Computed values

* a-InGaZnO4 (cooling rate 270 K/ps), O atom (bonded to 1 In and 3 Ga; 3.80 Å from the defect) at interstitial H (charge +1; as a hydroxyl; nearest metals Ga at 2.3 Å, Ga at 2.5 Å, In at 3.2 Å, Ga at 3.4 Å and In at 3.5 Å): LAK on r2SCAN geometries (remark: such values missed their lab check; a learned potential made the glass; includes a lasting rearrangement of the glass) ¹⁷O quadrupole coupling C_Q (eQV_zz/h) -3.10 MHz